{"compound": "TiNbAl4", "space_group": "Amm2", "method": "DFT (r2SCAN)", "mean density of states in a window of roughly ±0.2 eV centred on E_F [states/eV per atom]": 0.380}
{"compound": "Pb2TiNbO6", "space_group": "P4/mmm, tetragonal", "system": "on the lattice of Pb2TiVO6", "method": "WC", "mean density of states in a window of roughly ±0.2 eV centred on E_F [states/eV per atom]": 0.209}
{"compound": "Nb2CN", "space_group": "Imm2", "system": "+3% biaxial strain in the (010) plane, other dimensions held", "method": "DFT (r2SCAN)", "mean density of states in a window of roughly ±0.2 eV centred on E_F [states/eV per atom]": 0.559, "average v_F [10⁵ m/s]": 3.279, "E_strained − E_unstrained [meV/atom]": 42.45, "average in-plane stress (σ_xx + σ_yy)/2 (tensile > 0) [GPa]": 18.83}
{"compound": "WMo2CrN4", "space_group": "P3m1", "method": "DFT (r2SCAN)", "remark": "doubtful", "mean density of states in a window of roughly ±0.2 eV centred on E_F [states/eV per atom]": 0.449}
{"compound": "Pb2TiCrO6", "space_group": "P4/mmm, tetragonal", "method": "DFT (PBE)", "mean density of states in a window of roughly ±0.2 eV centred on E_F [states/eV per atom]": 0.315, "spin polarization near E_F [%]": 100, "highest spin moment of any atom [μ_B]": 1.955}
{"compound": "VNbCN", "space_group": "P-6m2", "method": "DFT (PBEsol)", "mean density of states in a window of roughly ±0.2 eV centred on E_F [states/eV per atom]": 0.507, "average v_F [10⁵ m/s]": 4.763, "G_VRH [GPa]": 102.3, "Young's modulus (Voigt–Reuss–Hill average) [GPa]": 271.8, "Poisson's ratio (Voigt–Reuss–Hill average)": 0.329, "polycrystalline P-wave velocity [km s⁻¹]": 8.047}
{"compound": "tetragonal zirconium(II) hydride", "system": "at 4 GPa", "method": "PW91", "mean density of states in a window of roughly ±0.2 eV centred on E_F [states/eV per atom]": 0.202}
{"compound": "ReAg", "space_group": "Cmmm, orthorhombic", "method": "DFT (PBE)", "mean density of states in a window of roughly ±0.2 eV centred on E_F [states/eV per atom]": 0.775, "average v_F [10⁵ m/s]": 5.701}
{"compound": "Hf4CoCu", "space_group": "C2/m", "system": "+0.75% uniaxial strain along [010]", "method": "DFT (PBE)", "mean density of states in a window of roughly ±0.2 eV centred on E_F [states/eV per atom]": 0.775, "spin polarization near E_F [%]": 7.81, "highest spin moment of any atom [μ_B]": 0.799, "E_strained − E_unstrained [meV/atom]": 0.526, "σ (uniaxial, tension positive) [GPa]": 1.154}
{"compound": "dimolybdenum nitride", "space_group": "I41/amd, tetragonal", "method": "PBE+rVV10L", "mean density of states in a window of roughly ±0.2 eV centred on E_F [states/eV per atom]": 0.683}
{"compound": "Zr2VS4Se2", "system": "2D form", "method": "DFT (PBE)", "mean density of states in a window of roughly ±0.2 eV centred on E_F [states/eV per atom]": 0.468, "spin polarization near E_F [%]": 91.12, "highest spin moment of any atom [μ_B]": 1.115}
{"compound": "RuRhCo2", "space_group": "Cm, monoclinic", "system": "+2% biaxial strain in the (010) plane", "method": "DFT (PBEsol)", "mean density of states in a window of roughly ±0.2 eV centred on E_F [states/eV per atom]": 1.346, "average v_F [10⁵ m/s]": 2.672, "spin polarization near E_F [%]": -1.64, "highest spin moment of any atom [μ_B]": 1.497}
{"compound": "Fe3Rh3AsP2", "space_group": "Pm, monoclinic", "system": "on the lattice of Fe3Co3AsP2", "method": "DFT (PBE)", "mean density of states in a window of roughly ±0.2 eV centred on E_F [states/eV per atom]": 0.623, "spin polarization near E_F [%]": -50.04, "highest spin moment of any atom [μ_B]": 2.146}
{"compound": "InFeNAs", "space_group": "P3m1, trigonal", "method": "r²SCAN+rVV10", "mean density of states in a window of roughly ±0.2 eV centred on E_F [states/eV per atom]": 0.478}
{"compound": "β-elemental tin", "space_group": "I41/amd, tetragonal", "system": "-2% biaxial strain in the (001) plane", "method": "PBE+D3", "mean density of states in a window of roughly ±0.2 eV centred on E_F [states/eV per atom]": 0.444, "average v_F [10⁵ m/s]": 12.97}
{"compound": "CaTaO3", "space_group": "Pm-3m, cubic", "system": "+1.5% uniaxial strain along [110], other dimensions held", "method": "DFT (PBEsol)", "mean density of states in a window of roughly ±0.2 eV centred on E_F [states/eV per atom]": 0.231, "E_strained − E_unstrained [meV/atom]": 2.213, "σ (uniaxial, tension positive) [GPa]": 4.056}